optB88-vdW//rev-vdW-DF2 predicts that the reaction CH3CHO* → CH3CO* + H* on Ir(211) (remark: the same calculation in rev-vdW-DF2 missed its lab check) has an activation energy from the adsorbed reactant of 0.06 eV and an energy of the activated complex relative to the reactant in the gas phase of -1.58 eV.
rev-vdW-DF2 gives splitting of CH3OH* into co-products CH3* and OH* on the (110) face of molybdenum (remark: this method missed its lab check; a lower path, on which other bonds change too, may exist) an activation energy from the adsorbed reactant of 1.03 eV and an energy of the activated complex relative to the reactant in the gas phase of 0.19 eV.
optB88-vdW//rev-vdW-DF2 gives AlHI2* → AlHI* + I* on Al/Co-terminated CoAl(110) (remark: the same calculation in rev-vdW-DF2 missed its lab check; an adsorbate has partly split; the barrier may be too low, as DFT didn't follow the whole path) an activation energy from the adsorbed reactant of 0.15 eV.
optB88-vdW//rev-vdW-DF2 gives the reaction Al(dmap)(CH3)2* → Al(dmap)(CH3)* + CH3* on Cu(111) (dmap: 1-dimethylamino-2-propoxide) (remark: the same calculation in rev-vdW-DF2 missed its lab check) an activation energy from the adsorbed reactant of 0.65 eV and an energy of the activated complex relative to the reactant in the gas phase of -0.49 eV.